Computed values

| formula | space group | system | method | remark | result |
|---|---|---|---|---|---|
| lithium rubidium sulphate (RbLiSO4) | P21/c | electrons | HSE06 + SOC | - | thermoelectric power at 600 K and a carrier density of 1e+18 cm⁻³ -511 μV K⁻¹; thermoelectric power at 600 K and a carrier density of 1e+19 cm⁻³ -315 μV K⁻¹; thermoelectric power at 600 K and a carrier density of 1e+20 cm⁻³ -137 μV K⁻¹ |
| Ag2SiF6 | C2/m | electrons | r2SCAN + SOC | - | thermoelectric power at 600 K and a carrier density of 1e+18 cm⁻³ -509 μV K⁻¹; thermoelectric power at 600 K and a carrier density of 1e+19 cm⁻³ -313 μV K⁻¹; thermoelectric power at 600 K and a carrier density of 1e+20 cm⁻³ -135 μV K⁻¹ |
| CoSi3P3 | P21 | electrons | HSE06 + SOC | - | thermoelectric power at 600 K and a carrier density of 1e+18 cm⁻³ -694 μV K⁻¹; thermoelectric power at 600 K and a carrier density of 1e+19 cm⁻³ -496 μV K⁻¹; thermoelectric power at 600 K and a carrier density of 1e+20 cm⁻³ -301 μV K⁻¹; thermoelectric power at 600 K and a carrier density of 1e+21 cm⁻³ -125 μV K⁻¹ |
| YAgSeS | P21 | holes | r2SCAN + SOC | - | thermoelectric power at 600 K and a carrier density of 1e+18 cm⁻³ 519 μV K⁻¹; thermoelectric power at 600 K and a carrier density of 1e+19 cm⁻³ 323 μV K⁻¹; thermoelectric power at 600 K and a carrier density of 1e+20 cm⁻³ 147 μV K⁻¹; thermoelectric power at 600 K and a carrier density of 1e+21 cm⁻³ 75 μV K⁻¹ |
| magnesium gallium selenide (MgGa2Se4) | I-4 | holes | HSE06 + SOC | - | thermoelectric power at 600 K and a carrier density of 1e+18 cm⁻³ 667 μV K⁻¹; thermoelectric power at 600 K and a carrier density of 1e+19 cm⁻³ 469 μV K⁻¹; thermoelectric power at 600 K and a carrier density of 1e+20 cm⁻³ 276 μV K⁻¹; thermoelectric power at 600 K and a carrier density of 1e+21 cm⁻³ 115 μV K⁻¹ |
| Zn2AlO2N | Cmc21 | holes | r2SCAN + SOC | - | thermoelectric power at 600 K and a carrier density of 1e+18 cm⁻³ 750 μV K⁻¹; thermoelectric power at 600 K and a carrier density of 1e+19 cm⁻³ 552 μV K⁻¹; thermoelectric power at 600 K and a carrier density of 1e+20 cm⁻³ 359 μV K⁻¹; thermoelectric power at 600 K and a carrier density of 1e+21 cm⁻³ 199 μV K⁻¹ |
| TlSe-type In0.5Ga0.5Se | - | electrons | r2SCAN + SOC | The undoped crystal's own electrons and holes change the coefficient by 10 μV/K or more up to 10¹⁹ per cm³ at 300 K, up to 10²⁰ at 600 K and up to 10²⁰ at 900 K, and the second set's often at heavier doping and lower temperature too. Those values, of which some even have their sign reversed, hang on the overlap, and on giving electrons and holes the same relaxation time. r2SCAN can close a real gap. HSE06 gives these bands a gap of 0.10 eV | thermoelectric power at 600 K and a carrier density of 1e+18 cm⁻³ 16 μV K⁻¹; thermoelectric power at 600 K and a carrier density of 1e+19 cm⁻³ 4 μV K⁻¹; thermoelectric power at 600 K and a carrier density of 1e+20 cm⁻³ -77 μV K⁻¹ |
| BaY2Si2O7F2 | P-1 | electrons | HSE06 + SOC | - | thermoelectric power at 600 K and a carrier density of 1e+18 cm⁻³ -541 μV K⁻¹; thermoelectric power at 600 K and a carrier density of 1e+19 cm⁻³ -345 μV K⁻¹; thermoelectric power at 600 K and a carrier density of 1e+20 cm⁻³ -168 μV K⁻¹; thermoelectric power at 600 K and a carrier density of 1e+21 cm⁻³ -71 μV K⁻¹ |
| BaZrN2 | P4/nmm | electrons | r2SCAN + SOC | - | thermoelectric power at 600 K and a carrier density of 1e+18 cm⁻³ -519 μV K⁻¹; thermoelectric power at 600 K and a carrier density of 1e+19 cm⁻³ -321 μV K⁻¹; thermoelectric power at 600 K and a carrier density of 1e+20 cm⁻³ -127 μV K⁻¹ |
| K2PbCr2O8 | R-3m | holes | HSE06 + SOC | The holes are so heavy that they may hop rather than move in bands, which the calculation assumes | thermoelectric power at 600 K and a carrier density of 1e+18 cm⁻³ 819 μV K⁻¹; thermoelectric power at 600 K and a carrier density of 1e+19 cm⁻³ 620 μV K⁻¹; thermoelectric power at 600 K and a carrier density of 1e+20 cm⁻³ 421 μV K⁻¹; thermoelectric power at 600 K and a carrier density of 1e+21 cm⁻³ 219 μV K⁻¹ |
| CaBiO(CO3)F | Pcca | holes | r2SCAN + SOC | The holes are so heavy that they may hop rather than move in bands, which the calculation assumes | thermoelectric power at 600 K and a carrier density of 1e+18 cm⁻³ 835 μV K⁻¹; thermoelectric power at 600 K and a carrier density of 1e+19 cm⁻³ 636 μV K⁻¹; thermoelectric power at 600 K and a carrier density of 1e+20 cm⁻³ 438 μV K⁻¹; thermoelectric power at 600 K and a carrier density of 1e+21 cm⁻³ 238 μV K⁻¹ |
| Na4SnS4 | P-421c | holes | HSE06 + SOC | - | thermoelectric power at 600 K and a carrier density of 1e+18 cm⁻³ 701 μV K⁻¹; thermoelectric power at 600 K and a carrier density of 1e+19 cm⁻³ 503 μV K⁻¹; thermoelectric power at 600 K and a carrier density of 1e+20 cm⁻³ 308 μV K⁻¹; thermoelectric power at 600 K and a carrier density of 1e+21 cm⁻³ 138 μV K⁻¹ |
| ZrS2 | P63mc | electrons | r2SCAN + SOC | The undoped crystal's own electrons and holes change the coefficient by 10 μV/K or more up to 10¹⁸ per cm³ at 900 K, and the second set's often at heavier doping and lower temperature too. Those values hang on the gap, and on giving electrons and holes the same relaxation time. r2SCAN usually makes a gap too narrow. HSE06 gives these bands a gap of 1.77 eV | thermoelectric power at 600 K and a carrier density of 1e+18 cm⁻³ -747 μV K⁻¹; thermoelectric power at 600 K and a carrier density of 1e+19 cm⁻³ -549 μV K⁻¹; thermoelectric power at 600 K and a carrier density of 1e+20 cm⁻³ -351 μV K⁻¹; thermoelectric power at 600 K and a carrier density of 1e+21 cm⁻³ -158 μV K⁻¹ |
| NZP-type calcium zirconium phosphate | - | electrons | r2SCAN + SOC | The electrons are so heavy that they may hop rather than move in bands, which the calculation assumes | thermoelectric power at 600 K and a carrier density of 1e+18 cm⁻³ -761 μV K⁻¹; thermoelectric power at 600 K and a carrier density of 1e+19 cm⁻³ -562 μV K⁻¹; thermoelectric power at 600 K and a carrier density of 1e+20 cm⁻³ -363 μV K⁻¹; thermoelectric power at 600 K and a carrier density of 1e+21 cm⁻³ -157 μV K⁻¹ |
| LaScMoO6 | P312 | holes | r2SCAN + SOC | - | thermoelectric power at 600 K and a carrier density of 1e+18 cm⁻³ 788 μV K⁻¹; thermoelectric power at 600 K and a carrier density of 1e+19 cm⁻³ 590 μV K⁻¹; thermoelectric power at 600 K and a carrier density of 1e+20 cm⁻³ 392 μV K⁻¹; thermoelectric power at 600 K and a carrier density of 1e+21 cm⁻³ 198 μV K⁻¹ |
| Tl2SiS3 | P-1 | holes | r2SCAN + SOC | - | thermoelectric power at 600 K and a carrier density of 1e+18 cm⁻³ 683 μV K⁻¹; thermoelectric power at 600 K and a carrier density of 1e+19 cm⁻³ 485 μV K⁻¹; thermoelectric power at 600 K and a carrier density of 1e+20 cm⁻³ 288 μV K⁻¹; thermoelectric power at 600 K and a carrier density of 1e+21 cm⁻³ 108 μV K⁻¹ |